DFT results

Crystal; System; Method; Remark; Electric quadrupole interaction constant C_Q(⁶⁷Zn) [MHz]; EFG asymmetry parameter η
a-InGaZnO₄; "Zn atom (neighbours O at 1.92, 2.00 and 2.01 Å; H at 1.75 Å; nearest metal In at 2.96 Å; 1.75 Å from the defect) at interstitial H (charge -1; as H on metal; nearest metals Zn at 1.7 Å, In at 2.1 Å, Zn at 2.9 Å, Ga at 3.0 Å and In at 3.2 Å)"; LAK on r2SCAN geometries; "such values missed their lab check; a learned potential made the glass; usually not the lowest form at this charge; includes a lasting rearrangement of the glass; the sign means little, as η is near 1"; 27.4; 0.97